{"formula": "(112̄0) KRhSe₂ surface", "sg": "No. 166", "case": "7.7 Å slab", "xc": "HSE06 hybrid DFT", "electron affinity [eV]": 3.01}
{"formula": "MgHgO2", "sg": "C2/c", "case": "(001) surface, 10.7 Å film", "xc": "DFT (PBEsol)", "electron affinity [eV]": 3.67}